DFT (r2SCAN) gives Rb3(O2)F5 [Cc] a volume of 22.5 Å³ per atom.